D022 NbPd₃ [I4/mmm, No. 139], Zn_Pd (site 2 of 2), substitution level 1/27
functional: r2SCAN+SOC
remark: doubtful: it includes the strain energy of another functional's geometry
energy of substitution: 0.36 eV

Nb₄Ru [C2/m, No. 12]
functional: HSE03+SOC
computed VBM–CBM gap: 0.00 eV

AuCu₃Al₂ (0 0 1) [I4₁/amd, No. 141], 17.2 Å thick film
functional: BEEF-vdW
remark: doubtful: it includes the strain energy of another functional's geometry
surface energy γ: 1.61 J/m2

CuNi₅Ag₆Al₄ [Fmm2, No. 42]
functional: GGA-PBEsol
compression modulus: 149 GPa

Ti₅TaAl₂C₄ [P3̄m1, No. 164], Al_Ti⁰ (site 2 of 3), supercell of 48 atoms
functional: r²SCAN
average outward displacement of the defect's nearest neighbors: 0.024 Å
largest host-atom relaxation distance: 0.025 Å

ordered Ba₀.₅Sr₀.₅MgBi₂ (1 0 0) [I4mm, No. 107], 11.6 Å thick film
functional: HSE
remark: doubtful
work function Φ: 3.67 eV

ZrSnTe₄ [Imma, No. 74]
functional: GGA-PBEsol
compression modulus: 28 GPa

Hf₂B₃ [Cmcm, No. 63]
functional: GGA-PBEsol
density of states within about 0.4 eV of the Fermi energy: 0.311 states/eV per atom

Pd5CuIn2 [Pbam], Pt substituting for Cu, 1 in 4
functional: LDA
density of states within about 0.4 eV of the Fermi energy: 0.564 states/eV per atom

Nb14ZnSn [P4/mmm], W substituting for Nb (site 1 of 5), 1 in 28
functional: r2SCAN+SOC
energy of substitution: -0.13 eV

alpha-As2Te3 [C2/m], Zn substituting for As (6-fold site), 1 in 12
functional: r2SCAN+rVV10
remark: doubtful
energy of substitution: -0.15 eV

SrGa2Si2 [P-3m1]
functional: HSE
remark: doubtful: it includes the strain energy of another functional's geometry
formation energy from the elements: -0.24 eV per atom